First-principles data

Mg4ZnS4Se (R3m) was studied in MACE-MPA-0 (machine-learned potential), where its softest optical mode frequency at q = 0 (negative if unstable) equals 41.06 cm-1.
ilmenite-type LiNbO3 (R-3) (+1.5% shear strain between [1-100] and [11-20]) was studied in r2SCAN, where its softest optical mode frequency at q = 0 (negative if unstable) equals 173.5 cm-1.
SrZrPd2 (P4/mmm) was studied in r2SCAN, where its softest optical mode frequency at q = 0 (negative if unstable) equals 61.95 cm-1.
trigonal Cd1 Mg2 O3 (P-3m1, trigonal) (-1.6% equibiaxial strain in (10-10)) was studied in r2SCAN, where its softest optical mode frequency at q = 0 (negative if unstable) equals 139.5 cm-1, its direction-averaged lattice contribution to the thermal conductivity at 300 K equals 12.11 W/mK, its phonon thermal conductivity κ_ph in the plane normal to c at 300 K equals 13.41 W/mK and its average lattice thermal conductivity of the isotopically pure crystal at 300 K equals 12.55 W/mK.
monoclinic Be2 Li3 Na1 S4 (Cm, monoclinic) (under 8 GPa pressure) was studied in PBEsol, where its softest optical mode frequency at q = 0 (negative if unstable) equals 150.2 cm-1.
rhombohedral Bi1 Ga1 S6 Sb2 (R3m, rhombohedral) (cell parameters taken from BiInSb2S6) was studied in rVV10, where its softest optical mode frequency at q = 0 (negative if unstable) equals -59.40 cm-1.
Within PBEsol, trigonal Co2 P2 Zr1 (P-3m1, trigonal) (under 1.5 GPa pressure) is found to have a softest optical mode frequency at q = 0 (negative if unstable) of 176.2 cm-1.
Within PET-OMAD-S (machine-learned potential), triclinic Ag1 Br1 Cl3 Ga1 (P1, triclinic) (+2% uniaxial deformation along [100], cell otherwise fixed) is found to have a softest optical mode frequency at q = 0 (negative if unstable) of 29.20 cm-1.